Crystal & Symmetry & Case & Method & Remark & γ$_{surf}$ [J/m²] \\
\hline
Sc3GeN2 & P63/mmc & (10-10) surface & r2SCAN & - & 1.4 \\
LiY2AlO & P4/mmm & (211) surface & r2SCAN & - & 1.3 \\
TlEr3Te2 & Immm & (010) surface & r²SCAN+rVV10 & - & 0.8 \\
ZnNi$_{9}$O$_{10}$ & P-1, No. 2 & (120) facet & r²SCAN+U & - & 1.1 \\
Li4Sn & R-3m & (01-15) surface & r2SCAN & - & 0.6 \\
BiSe2 & C2/m & (31-2) surface & r²SCAN+rVV10 & - & 0.5 \\
Zr$_{3}$CdO & Pm-3m, No. 221 & (111) facet & r2SCAN & - & 1.5 \\
Mg$_{5}$Pd$_{6}$Ag$_{4}$Si$_{16}$ & F-43m, No. 216 & (111) facet & r2SCAN & - & 0.9 \\
HfIrZn & Cmcm, No. 63 & (010) facet & r2SCAN & - & 1.8 \\
Y$_{3}$GeO$_{7}$ & C222$_{1}$, No. 20 & (110) facet & r2SCAN & may be polar & 0.8 \\
Zn$_{2}$Sn$_{2}$As$_{3}$P & C2, No. 5 & (001) facet & r²SCAN+rVV10 & - & 0.8 \\
MgAg$_{3}$Sn & Cmcm, No. 63 & (010) facet & r2SCAN & - & 0.7 \\
Cu$_{2}$BeSnTe$_{4}$ & I-4, No. 82 & (123) facet & r²SCAN+rVV10 & may be polar & 0.6 \\
TaRu$_{2}$ & Pnma, No. 62 & (011) facet & r2SCAN & - & 3.0 \\
Ag$_{2}$HgSiTe$_{4}$ & I-4, No. 82 & (100) facet & r²SCAN+rVV10 & - & 0.4 \\
CaCdSeS & P3m1, No. 156 & (11-20) facet & r2SCAN & - & 0.4 \\
Sr3Ga8 & Immm & (114) surface & r2SCAN & - & 0.8 \\
In8Sb7As & F-43m & (331) surface & r2SCAN & - & 0.6 \\
Hf$_{4}$N$_{3}$ & R-3m, No. 166 & (10-17) facet & r2SCAN & - & 1.8 \\
CaZnAl$_{3}$ & I4mm, No. 107 & (100) facet & r2SCAN & - & 1.1 \\
CuMg14AlO16 & Pmmm & (001) surface & r2SCAN & may be polar & 1.1 \\
PtTeBr$_{2}$ & P-1, No. 2 & (001) facet & r²SCAN+rVV10 & - & 0.2 \\
LaAl & Cmcm & (310) surface & r²SCAN+rVV10 & - & 1.2 \\
BaMg5Al2 & Immm & (103) surface & r2SCAN & - & 0.7 \\
Sc7BCl12 & R3 & (10-10) surface & r2SCAN & - & 0.2 \\
Ba$_{3}$Cu$_{4}$As$_{4}$ & C2/m, No. 12 & (011) facet & r2SCAN & - & 0.7 \\
Zn3Mo2O9 & P21/m & (101) surface & r2SCAN & - & 0.4 \\
monoclinic ferric orthophosphate & P2$_{1}$/c, No. 14 & (001) facet & r²SCAN+U & - & 0.6 \\
ZrRhCu & Cmcm, No. 63 & (010) facet & r2SCAN & - & 1.7 \\
actinium mononitride & P6$_{3}$mc, No. 186 & (11-20) facet & r²SCAN+rVV10 & - & 0.9 \\
Na$_{2}$MgTe$_{2}$ & Ibam, No. 72 & (130) facet & r²SCAN+rVV10 & perhaps lowered by a distortion & 0.4 \\
Pd$_{3}$C & R-3c, No. 167 & (10-10) facet & r2SCAN & - & 1.6 \\